[MS-PBEl] TaNb2 (I4/mmm), (001) surface, 4.9 Å film: density of states within about 0.2 eV of the Fermi level = 0.926 states/eV per atom
[PBEsol] Y2ScTe2 (P4/mbm), (100) surface, 12.0 Å film: density of states within about 0.2 eV of the Fermi level = 1.093 states/eV per atom
[PBEsol] Au4Si (C2221), (110) surface, 14.0 Å film (remark: doubtful): density of states within about 0.2 eV of the Fermi level = 0.177 states/eV per atom
[LDA] (100)-oriented NiCo₂VSi₅ surface (Imm2, #44), slab thickness = 5.6 Å: density of states within about 0.2 eV of the Fermi level = 0.563 states/eV per atom
[HSE06] (11-20)-oriented CuAgSr surface (P-6m2, #187), slab thickness = 13.4 Å: density of states within about 0.2 eV of the Fermi level = 0.326 states/eV per atom
[PBEsol] WPd3 (Pmmn), (100) surface, 9.0 Å film: density of states within about 0.2 eV of the Fermi level = 0.834 states/eV per atom
[rVV10] Mo2SeTe3 (Pm), sheet, 1 layer: density of states within about 0.2 eV of the Fermi level = 0.292 states/eV per atom
[PBEsol] La3Rh2In3 (P-62m), (10-10) surface, 19.8 Å film: density of states within about 0.2 eV of the Fermi level = 0.678 states/eV per atom
[v2-sregTM] Zn₃AuPt₂Y₃, (10-10) slab, thickness ≈ 13 Å: density of states within about 0.2 eV of the Fermi level = 0.708 states/eV per atom
[PBEsol] (110)-oriented MoVNb₂ surface (Fm-3m, #225), slab thickness = 4.5 Å: density of states within about 0.2 eV of the Fermi level = 1.589 states/eV per atom
[r2SCAN] (100)-oriented Ru₂BaO₆ surface (Pbam, #55), slab thickness = 12.0 Å: density of states within about 0.2 eV of the Fermi level = 0.554 states/eV per atom
[HSE06] In₃Au₂ (P6₃/mmc, #194): density of states within about 0.2 eV of the Fermi level = 0.329 states/eV per atom